Task: estimate the r2SCAN result for an In atom (with a share of the trapped electrons; neighbours O at 2.16, 2.19 and 2.23 Å; nearest metal Zn at 2.62 Å; 1.71 Å from the defect) at an O vacancy holding one H (charge -1; as H on metal; the missing O was bonded to 1 In, 1 Ga and 1 Zn; nearest metals In at 1.7 Å, Zn at 1.8 Å, Ga at 2.3 Å, In at 3.7 Å and In at 4.2 Å) in low-density a-InGaZnO4 model with ρ = 4.75 g·cm⁻³ (remark: a learned potential made the glass; metals trap two of the electrons, and in HSE06 such forms are almost never as stable as charge +1).
Answer: excess s-electron population in the atomic sphere over that of the same atom in the absence of the defect 0.20

Task: estimate the transition-state theory on rev-vdW-DF2//r²SCAN+rVV10 (no better than guessing on published processes) result for the initial uptake of bis(2,4-dimethylpentadienyl)ruthenium after the inhibitor acetic acid (100 Pa; a layer with a one-molecule gap in each cell wherever it stays) on bare Ru(0001) versus amorphous Si3N4 with 4.3 NH2 and 4.3 NH per nm² (precursor at 10 Pa) (remark: this method missed its lab check on sticking probabilities; first steps on ideal surfaces, not a film's selectivity; one patch of a glass that a learned potential made; the slab has a lower form; this approach missed its lab check on selectivity; uptake on Ru(0001) is rough; uptake on Si3N4 may be too low).
Answer: decadic logarithm of the uptake rate ratio r(Ru(0001))/r(Si3N4) at 150 °C 9.7, decadic logarithm of the uptake rate ratio r(Ru(0001))/r(Si3N4) at 250 °C 7.7 and decadic logarithm of the uptake rate ratio r(Ru(0001))/r(Si3N4) at 350 °C 6.4

Task: estimate the ωB97M-V/SMD//B3LYP-D4 result for the SiF-NH + F⁻ reaction (aq, Si–N cleavage, corner site of the Si4(NH)6 cage model of silicon nitride, other corners bearing H) (1 M etchant, 3 more waters treated explicitly, associative channel) (remark: this method missed its lab check).
Answer: ΔE_elec of the reactant complex vs. separated reactants -47.0 kJ/mol, electronic energy of the Si–F bond-forming first transition state with respect to the separated reactants -19.7 kJ/mol, ΔEel (separated reactants → INT1 adduct) -55.1 kJ/mol, electronic energy of the second saddle point (H transfer) relative to the separated-reactant asymptote -24.9 kJ/mol, electronic energy of the second reaction intermediate (adduct) measured from the reactants at infinite separation -35.1 kJ/mol and TS3 electronic energy (Si-N bond breaks, vs. free reactants) -31.0 kJ/mol

Task: estimate the ωB97X-D3(BJ) result for gaseous Cu(NHMe)⁺ (doublet, cation of: (methylamido)copper).
Answer: Cu–N interatomic distance 1.886 Å

Task: estimate the HSE06 result for Cu on Hf's site in HfZrO4 [Pc] (polar orthorhombic phase, Hf and Zr in alternate (001) planes, charge -2, spin 1/2, about C1 symmetry, nucleus: O with 1 Hf at 2.11 Å, 2 Zr at 2.12 to 2.21 Å and 1 Cu at 2.19 Å, 2.19 Å from the atom with the most spin).
Answer: smallest-magnitude principal value of the ¹⁷O hyperfine tensor -17.5 MHz, ¹⁷O A-tensor eigenvalue of intermediate magnitude -17.6 MHz, ¹⁷O principal hyperfine coupling constant (largest in magnitude) -41.5 MHz and core contribution to the ¹⁷O Fermi contact term 5.99 MHz

Q: What does HSE06 give for 9R lithium (at the r2SCAN equilibrium geometry)?
A: The Sharvin conductance per unit area through the (0001) plane is 0.786 ×10¹⁵ S/m², the Sharvin conductance per unit area through the (10-10) plane is 0.755 ×10¹⁵ S/m², the Sharvin conductance per unit area through the (11-20) plane is 0.778 ×10¹⁵ S/m² and the Sharvin conductance per unit area through the (10-11) plane is 0.755 ×10¹⁵ S/m².

Task: estimate the rev-vdW-DF2//r²SCAN+rVV10 result for the reaction O-H* + APTES → O-Si(OEt)2(C3H8N)* + EtOH (APTES = (3-aminopropyl)triethoxysilane) on amorphous HfO2 surface with an OH density of 6.7 nm⁻² (lateral cell area: 1.19 nm²) (remark: r2SCAN+rVV10 missed its lab check on barriers; one patch of a glass that a learned potential made).
Answer: activation barrier relative to the adsorbed state 1.01 eV and apparent barrier (transition state vs. separated reactants) -0.78 eV

Task: estimate the PBEsol + Boltzmann transport result for hcp Ru(10-10) with an ordered adlayer of one H atom per primitive surface cell (cut with its top layer 0.78 Å above the next, primitive surface cell) (remark: the same calculation in r2SCAN missed its lab check; the layer's order was imposed; the layer has no moiré or disorder to scatter from).
Answer: diffusivity of surface scattering, 1 - p (0 if perfectly specular) 0.344, ⟨Δρ·d⟩ per surface, average over current directions, thick film 2.34 μΩ cm nm, thickness-normalized surface resistivity contribution, Δρ·t per surface, thick film, [1-210] current direction 2.58 μΩ cm nm and thickness-normalized surface resistivity contribution, Δρ·t per surface, thick film, [0001] current direction 2.09 μΩ cm nm

Task: estimate the r²SCAN+rVV10//rev-vdW-DF2 result for H atom transfer from adsorbed CH2NCH to the Si-terminated CoSi2(111) surface, leaving CHNCH* (remark: the same calculation in rev-vdW-DF2 missed its lab check).
Answer: ETS − EIS, with the adsorbed reactant as initial state 0.52 eV

Q: What does DD-r²SCAN give for a missing La atom in hexagonal lanthanum oxide [P-3m1] (net magnetization 1 μB (q = -2), 0 μB (q = -3)) (remark: one charge is never the lowest (negative U); such values missed their lab check)?
A: The classical (Franck-Condon) emission energy for radiative electron capture at charge -2 is 3.16 eV.

Q: What does r²SCAN+rVV10 give for the band of the Hf-N stretch of N bonded to two C and Hf (mixed with the rock of CH3 bonded to N; one mode per cell) at the reacting site after the step O-Hf(C5H5)(NMe2)2* → O-HfH(C5H5)(NMe2)* + MeN=CH2 (earlier: HfCp(NMe2)3 binds at O-H and loses NMe2 as HNMe2) on α-cristobalite SiO2(101) with 4.9 single silanols per nm² (1.6 nm² cell) (remark: the product may have lower forms)?
A: The mean length of the bonds involved in the stretch is 2.002 Å, the longitudinal Cartesian force constant between the bonded atoms is 20.3 eV/Å² and the fraction of the band's vibrational character from the assigned motion is 45 %.

Q: What does rev-vdW-DF2//r²SCAN+rVV10 give for adsorbed SiCl4 on an unsupported WS2 monolayer (molecular adsorption, coverage 0.72 nm⁻²) (remark: not checked against measurements)?
A: The electronic adsorption energy ΔE_ads, exothermic negative is -0.37 eV.

Q: What does PBE0-D3(BJ)//ωB97X-D3(BJ) give for the gas-phase dissociative electron attachment e⁻ + SnMe3(SiCl3) → SnMe3⁻ + SiCl3 (remark: not checked against measurements)?
A: The thermochemical reaction threshold ΔE(0 K) is 1.48 eV.

Task: estimate the HSE06+rVV10 on r²SCAN+rVV10 geometries result for one Na atom on free-standing monolayer 1H-MoS2 with O in place of both S atoms of one column (where it lands, in a periodic sheet of 81 atoms) (remark: the spin state depends on the k-mesh).
Answer: highest occupied molecular orbital (HOMO) energy with respect to the vacuum on the atom's side of the sheet -4.00 eV and LUMO energy relative to the vacuum level on the atom's side -3.69 eV

Q: What does HSE06 on r²SCAN+rVV10 geometries give for polar orthorhombic (Pca21) ZrO2 with Ce on 6.25% of the cation sites ((111) film at +3% biaxial strain, one quasi-random Zr30Ce2O64 cell) (remark: not checked against measurements)?
A: The theoretical band gap (counting any defect levels) is 3.90 eV.

Task: estimate the B2GP-PLYP-D3(BJ)//ωB97X-D3(BJ) result for gaseous RhF2(NH2)⁺ (quartet, cation of: amidodifluororhodium) (remark: the doublet is spin-contaminated, so the true gap may differ much; a ground state's spin is unsure).
Answer: electronic energy of the S = 1/2 state relative to the S = 3/2 state 0.11 eV

Task: estimate the transition-state theory on optB88-vdW//r²SCAN+rVV10 result for the reaction F* + aniline → NHPh* + HF on a-Si3N4 surface at coverages of 4.3 nm⁻² for F and 4.3 nm⁻² for NH (at a gas pressure of 10 Pa, in a 1.16 nm² simulation cell) (remark: r2SCAN+rVV10 missed its lab check on sticking probabilities; its edge-sharing tetrahedra may be unusually reactive; one patch of a glass that a learned potential made; the slab has a lower form; with estimated vibrations).
Answer: lg(k/s⁻¹) for the reaction starting from the adsorbed state, 250 °C -1.2

Q: What does ωB97M-V//ωB97X-D3(BJ) give for the reaction Ti(NCO)4(g) + e⁻ → Ti(NCO)3(g) + NCO⁻(g) (remark: not checked against measurements)?
A: The thermochemical reaction threshold ΔE(0 K) is 0.41 eV.

Q: What does rev-vdW-DF2 give for AlH2 on Al/Rh-terminated RhAl(110)?
A: The smallest bond length between Al of the adsorbate and Rh of the surface is 2.41 Å, the shortest adsorbate-surface Al-Al bond length is 2.93 Å, the smallest bond length between H of the adsorbate and Rh of the surface is 1.65 Å and the longest intra-adsorbate Al-H bond length is 2.02 Å.

Task: estimate the rev-vdW-DF2 result for the reaction CH3C(CH2)N* + O* → CH3C(CH)N* + OH* on Mo(111) (remark: not checked against measurements).
Answer: reaction energy relative to isolated adsorbed species, without coadsorbate interactions -0.01 eV

Task: estimate the HSE06 result for Cu in an interstitial position in diamond cubic silicon [Fd-3m] (net magnetization 0 μB (q = +1), 1 μB (q = 0)) (remark: depends on the cell's size).
Answer: charge-state transition level (+1/0) referenced to the VBM 1.04 eV and charge-state transition level (+1/0) under the CBM 0.10 eV
In the lab, Si (Fd-3m) shows a defect level below the conduction band of 0.15 eV (for Cu, donor, interstitial Cu).

Q: What does HSE06 ΔSCF on r²SCAN geometries give for a Zn atom (neighbours O at 1.94, 2.01, 2.06 and 2.13 Å; H at 1.91 Å; nearest metal Zn at 2.99 Å; 1.91 Å from the defect) at interstitial H (charge -1; as H on metal; nearest metals Zn at 1.9 Å, In at 1.9 Å, In at 2.1 Å, In at 3.2 Å and In at 3.3 Å) in a-InGaZnO (In:Ga:Zn = 2:2:1) (remark: not checked against measurements; a learned potential made the glass; usually not the lowest form at this charge; without the cell's charged background, about 0.2 eV higher per unit of positive charge)?
A: The XPS chemical shift ΔEb of the Zn 2p level relative to its mean in the defect-free film is -0.43 eV.

Q: What does transition-state theory on rev-vdW-DF2//r²SCAN+rVV10 (no better than guessing on published processes) give for the initial uptake of (2,4-dimethylpentadienyl)(ethylcyclopentadienyl)ruthenium with no inhibitor on bare Ru(0001) compared with AlN(0001) (0.75 ML NH2 and 0.25 ML NH3 on the top-layer Al sites) (precursor partial pressure 10 Pa) (remark: this method missed its lab check on sticking probabilities; first steps on ideal surfaces, not a film's selectivity; this approach missed its lab check on selectivity; uptake on AlN may be too high; uptake on Ru(0001) may be too high)?
A: The decadic logarithm of the uptake rate ratio r(Ru(0001))/r(AlN) at 150 °C is 29.5, the decadic logarithm of the uptake rate ratio r(Ru(0001))/r(AlN) at 250 °C is 24.9 and the decadic logarithm of the uptake rate ratio r(Ru(0001))/r(AlN) at 350 °C is 21.7.

Task: estimate the RPBE ΔSCF on r²SCAN+rVV10 geometries result for a surface Cu atom (bonded to 9 Cu, and to Sb of the adsorbate; level with the adsorbate-free surface's top heavy atom; one of 3 alike) beside reacted SbCl3 (split into Sb (on Cu) and 3 × Cl (on Cu)) on bare Cu(111) (coverage 1.14 per nm²) (remark: its lab check passed, but had no case like this; other products may be lower).
Answer: Cu 2p3/2 core-level binding energy (CLBE, Fermi-level reference, aligned to one measured peak) 932.90 eV and Cu 2p3/2 binding energy shift relative to the substrate peak 0.09 eV

Task: estimate the PBEsol on HSE06 geometries result for an O antisite on the N site in disilicon dinitride oxide [Cmc21] (charge 0, spin 1/2, about C1 symmetry, nucleus: O with 2 Si at 1.63 Å, part of the defect, 2.9 Å from the atom with the most spin) (remark: this charge is never the stable one).
Answer: ¹⁷O A_iso -0.26 MHz, b(¹⁷O) in A∥ = a + 2b -0.16 MHz, ¹⁷O quadrupole coupling constant -4.91 MHz and spin density integrated over the atom's Voronoi cell 0.001 electrons

Task: estimate the r²SCAN ΔSCF result for the B-vacancy pair (B_Si–V_C) in 4H-silicon carbide (4H polytype, charge -1, on the C site with 4 Si at 1.88 to 1.90 Å and the Si site with 4 C at 1.88 to 1.89 Å, atom: C with 1 B at 1.63 Å and 3 Si at 1.90 to 1.92 Å, 1.6 Å from the defect) (remark: such values missed their lab check).
Answer: ΔEB(C 1s) relative to the same site in the perfect lattice -0.17 eV, C 1s core-level binding energy shift relative to the average over C sites in the perfect crystal -0.20 eV, initial-state term of ΔEB(C 1s) (defective minus perfect crystal, same site) -0.14 eV and ΔEB(C 1s) due to final-state effects (vs. the same site in the pristine host) -0.03 eV

Q: What does PBEsol ΔSCF on HSE06 geometries give for a Si atom (bonded to 1 P at 2.27 Å and 3 Si at 2.32 to 2.35 Å; bonded to the added P; 2.0 Å into the Si from the Si/SiO2 interface at the channel's upper face) at a Si dangling bond (backed by two Si and one O) with P in place of the Si (charge 0; 0.5 Å into the Si from the Si/SiO2 interface at the channel's upper face) in a stack of HfO2/SiO2/Si(001) (remark: atoms' shifts narrowly missed their lab check; one small model of the interface; the frozen core made Si's shifts 12% too large in test molecules)?
A: The defect-induced shift in the Si 2p binding energy of the same atom is 0.29 eV, the initial-state contribution to the Si 2p core-level shift relative to the same atom without the defect is 0.33 eV and the final-state term of ΔEB(Si 2p) relative to the same atom in the defect-free model is -0.04 eV.

Task: estimate the rev-vdW-DF2 result for the MoS2 monolayer supported on a polar α-In2Se3-like Al2Se3 monolayer (√3×√3 polar layer rotated 30° and strained to the 2×2 MoS2 lattice, octahedrally coordinated side toward the overlayer, polarization away from it) (remark: not checked against measurements).
Answer: valence band offset (MoS2 VBM minus polar-layer VBM) 0.283 eV, top of the MoS2 valence band referred to the vacuum level under the polar layer -4.267 eV, CBM offset ΔE_CBM of MoS2 referenced to the polar layer 0.608 eV and ECB of MoS2 on the vacuum scale (zero in the vacuum beneath the polar layer) -2.513 eV

Task: estimate the ωB97X-D3(BJ) result for the bimolecular gas-phase exchange Nb(CH3)3Cl2 + SiH2Cl2 → Nb(CH3)2Cl3 + SiH2ClCH3.
Answer: S(TS) − S(separated reactants) at 298 K and 1 bar on the singlet spin surface -194.4 J/(mol K) and zero-point energy correction to the activation enthalpy from separated reactants (singlet pathway) 8.6 kJ/mol

Task: estimate the r²SCAN-D4/SMD//B3LYP-D4 with no outer waters result for the aqueous conversion of [FeCl(H2O)5]⁺ (octahedral, quintet) to [FeCl(H2O)4]⁺ (trigonal bipyramidal, quintet) (H₂O(l) used to balance the equation) (remark: not checked against measurements).
Answer: ΔG⦵ at 25 °C 9.2 kJ/mol

Q: What does one-shot HSE06 on r²SCAN+rVV10 orbitals and geometries give for a slab model of the tetragonal ZrO2 (101) surface (P42/nmc, free-standing, 3 cation layers) (indices referred to a 3.6 × 3.6 × 5.2 Å cell, in-plane lattice parameters optimized, as-cut areas used, clean surfaces) (remark: not checked against measurements)?
A: The energy of the parent bulk crystal relative to the bulk monoclinic (P21/c) phase is 96.6 meV per cation.

Q: What does r²SCAN+rVV10 give for rutile TiO2 with 1 Ca for Ti and 1 O vacancy in 8 formula units (lowest arrangement found, stress-free, space group Cm) (remark: not checked against measurements)?
A: The Ca effective coordination number is 5.9, the maximum deviation of calcium from its ideal crystallographic position is 0.19 Å and the maximum deviation of oxygen from its ideal crystallographic position is 0.40 Å.